Computed values

- gaseous Ir(iPr-amd)(CO)2⁻, doublet, anion of: dicarbonyl(N,N'-diisopropylacetamidinato)iridium: ωB97X-D3(BJ) N-Ir-N angle 60 degrees